## fluorine at the asymmetric (10 -6 -4 1)/(8 -6 -2 -9) grain boundary with 70° misorientation in hexagonal close-packed ruthenium, lowest arrangement found, 1.99 solute atoms per nm²
PBEsol + Landauer transport results
remark: the same calculation in r2SCAN missed its lab check on pure metals' clean boundaries; the solute changed the boundary's structure
solute-induced increase in specific grain boundary resistance: 0.174 fΩ m²
areal resistance: 0.937 fΩ m²
mean probability of electron backscattering into the (10 -6 -4 1) grain for incidence from that grain: 56.9 %
mean probability of electron backscattering into the (8 -6 -2 -9) grain for incidence from that grain: 62.1 %
conductance per area from the Landauer formula: 0.6356 ×10¹⁵ S/m²